First-principles data

formula  space group  system  functional  remark  result  lab value
BeMg₂S₂Se  P3m1, #156  neutral beryllium monovacancy (V_Be), 24-atom host supercell, chemical potentials taken from the elemental phases  MACE-MPA-0 (machine-learned potential)  -  formation energy 3.43 eV  -
In₂SeS  R3m, #160  two-dimensional crystal, layer count 1  PET-MAD-S 1.6+D3(BJ) (machine-learned potential)  -  formation energy -0.65 eV per atom  -
SrCaSbI  P4/mmm, #123  (110) face, slab thickness = 9.9 Å  GGA-PBEsol  -  ionization energy 3.54 eV  -
In₂CTe  R3m, #160  zinc at the indium position (Zn_In) (3-fold site), Zn doping level: 12.5%  PBEsol+D3  -  density of states within about 0.4 eV of the Fermi level 0.181 states/eV per atom  -
NbWMo₂S₈  P3m1, #156  neutral molybdenum monovacancy (V_Mo) (site 2 of 2), 36-atom host supercell, chemical potentials taken from the elemental phases  PBE+D3(BJ)  -  formation energy 6.92 eV  -
Ti2CSi  P21/m  (100) surface, 9.3 Å film  GGA-PBE  -  surface energy 1.39 J/m²  -
SnGe  R-3m  Ga substituting for Sn, 1 in 14  optB88-vdW  -  density of states within about 0.4 eV of the Fermi level 0.147 states/eV per atom  -
La₄AlFe₃O₁₂  Im3̄m, #229  -  GGA-PBE  -  volume 11.5 Å³ per atom  -
CoAl₂  P2/m, #10  (001) face, slab thickness = 19.0 Å  LDA  -  theoretical band gap 0.00 eV  -
TiNbAlC  P-6m2  neutral Al-on-C antisite, under +0.5% of biaxial strain in the (0001) plane, 32-atom cell, from the pure elements  GGA-PBEsol  -  formation energy 6.02 eV  -
Cd4SSeTe2  Cm  -  MACE-MPA-0+D3(BJ) (machine-learned potential)  -  formation energy -0.46 eV per atom  -
SnSi₂GeO₈  C2, #5  -  MACE-MPA-0 (machine-learned potential)  -  bulk modulus 18 GPa  -
Ra  Im3̄m, #229  -  r²SCAN  -  density of states within about 0.2 eV of the Fermi level 1.129 states/eV per atom; mean Fermi velocity 4.003 10⁵ m/s  -
RbAgTiO₃  C2/c, #15  -  GGA-PBEsol  -  volume 16.1 Å³ per atom  -
wurtzite AlP  P63mc  (10-10) surface, 6.7 Å film  GGA-PBEsol  -  mean distance to the nearest neighbour 2.304 Å; distance between the film's outermost nuclei 4.876 Å; shortest distance between two atoms 2.264 Å  -
W₂MoS₃Se₃  -  iodine at the selenium position (I_Se) (site 3 of 3) in a sheet, I doping level: 16.7%  GGA-PBE  doubtful: the moment doesn't fit the electron count, so bands are partly filled on this k-mesh  net spin moment of the cell 0.778 μB; largest spin moment on one atom 0.425 μB  -
Ti₂AuCu  P4mm, #99  -  GGA-PBEsol  -  lattice constant a 3.191 Å; lattice constant c 5.929 Å; density 9.798 g/cm³; mean distance to the nearest neighbour 2.658 Å; shortest distance between two atoms 2.615 Å  -
GaInO₃  R3c, #161  (112̄0) face, slab thickness = 10.5 Å  HSE06@PBE  -  theoretical band gap 2.91 eV  bulk GaInO3 (β-Ga2O3 type, C2/m): band gap = 3.3 eV (approximate)
LiPbOI  C2/m, #12  (010) face, slab thickness = 4.1 Å  r2SCAN+rVV10  -  electron affinity 2.05 eV  -
SeS  P2  -  PBE+D3(BJ)  -  lattice constant a 4.765 Å; lattice constant b 4.134 Å; lattice constant c 7.359 Å  -
Ti₂CuAl  Pmmm, #47  (110) face, slab thickness = 4.6 Å  rev-vdW-DF2  -  work function 4.58 eV  -
tetradymite-type Sb₂SeTe₂  -  two-dimensional crystal, 3L  PBE+D3(BJ)  -  ionization energy 4.64 eV  -
Zn₂SSe  R3m, #160  neutral hydrogen interstitial (Hᵢ), 28-atom simulation cell  GGA-PBE  -  largest shift of a host atom 0.554 Å  -
TaWSe4  P-3m1  Cl substituting for Se (site 4 of 4), 1 in 24  LDA  -  density of states within about 0.4 eV of the Fermi level 0.340 states/eV per atom  -
polar orthorhombic HfO₂  Pca2₁, #29  (100) face, slab thickness = 5.2 Å  HSE06@PBE  -  ionization energy 8.65 eV  -
fcc Pd  -  (001) face, slab thickness = 17.4 Å  MEAM (force field)  -  surface energy 1.73 J/m²  Pd (fcc, Fm-3m): mean surface energy = 2.1 J/m²
PbSnSe₂  R3̄m, #166  (112̄0) face, slab thickness = 8.7 Å  GGA-PBE  -  surface energy 0.20 J/m²  -
Cd3Pr  Fm-3m  -  SCAN  not the ground state  theoretical band gap 0.00 eV  -
Mo6IrPt  Pm-3  -  GGA-PBE  -  lattice constant a 5.000 Å  -
NiNbO₄  P2/c, #13  (001) face, slab thickness = 7.5 Å  MACE-MPA-0 (machine-learned potential)  -  surface energy 1.04 J/m²  -
PbSi3C3Sn  P3m1  sheet, 1 layer  r²SCAN  doubtful  work function 4.10 eV  -
Y₄P₂S₃  P6̄m2, #187  chlorine at the sulfur position (Cl_S), site fraction 1/9  GGA-PBE  -  theoretical gap between filled and empty levels 0.000 eV  -